The reaction [C6H5S]* + Ru(tmm)(CO)3 → [C6H5S]Ru(tmm)(CO)2* + CO (Ru(tmm)(CO)3 = tricarbonyl(trimethylenemethane)ruthenium) at a full inhibitor layer of benzenethiol (bound by PhSH → C6H5S* + ½ H2; 2.8 per nm²), less one molecule per cell, on clean TiN(100) (1.78 nm² supercell) was studied in rev-vdW-DF2//r2SCAN+rVV10 (remark: not checked against measurements; an unconfirmed saddle), where its transition-state energy (relative to the separated reactants) equals 0.75 eV.

The reaction Ru(tmm)(CO)3 → Ru(tmm)(CO)2* + CO (Ru(tmm)(CO)3 = tricarbonyl(trimethylenemethane)ruthenium) at a full inhibitor layer of 1,3-dimethylimidazol-2-ylidene (bound by IMe + H* → C5H9N2*; 0.7 per nm²) on a-SiO2 (4.1 OH/nm²) (1.45 nm² supercell) was studied in ωB97M-V//r2SCAN+rVV10 (remark: not checked against measurements; from a constrained structure, not a true saddle; one patch of a glass that a learned potential made; the slab has a lower form), where its transition-state energy (relative to the separated reactants) equals 0.93 eV, its activation barrier (from the adsorbed state) equals 1.68 eV and its shift of the transition-state energy by the inhibitor (inhibited less uninhibited surface, each at its best site) equals 0.09 eV.

Within optB88-vdW//r2SCAN+rVV10, the reaction Hf(MeCp)2Me(OMe) → C14H19HfO* + H* (by C-H scission; Hf(MeCp)2Me(OMe) = methoxo(methyl)bis(methylcyclopentadienyl)hafnium) at a full inhibitor layer of acetylacetone (enol) (bound by Hacac → C5H7O2* + ½ H2; 2.5 per nm²), less one molecule per cell, on clean (0001) surface of ruthenium (1.57 nm² supercell) (remark: not checked against measurements) is found to have a transition-state energy (relative to the separated reactants) of 0.01 eV, an activation barrier (from the adsorbed state) of 1.27 eV, a shift of the transition-state energy by the inhibitor (inhibited less uninhibited surface, each at its best site) of 1.58 eV and a reaction energy (from the separated reactants to the adsorbed products) of -0.54 eV.

The reaction O-H* + Mo(NtBu)2(NMe2)2 → O-Mo(NtBu)2(NMe2)* + HNMe2 (Mo(NtBu)2(NMe2)2 = bis(tert-butylimido)bis(dimethylamido)molybdenum) at a full inhibitor layer of butylphosphonic acid (bound by BuPO3H2 + OH* → PC4H10O3* + H2O; 5.4 per nm²), less one molecule per cell, on a-Al2O3 (7.2 OH/nm²) (1.11 nm² supercell) was studied in HSE06-D3(BJ)//r2SCAN+rVV10 (remark: not checked against measurements; from a constrained structure, not a true saddle; one patch of a glass that a learned potential made; the reference layer relaxed to a lower form; the slab has a lower form), where its transition-state energy (relative to the separated reactants) equals 7.97 eV and its shift of the transition-state energy by the inhibitor (inhibited less uninhibited surface, each at its best site) equals 9.17 eV.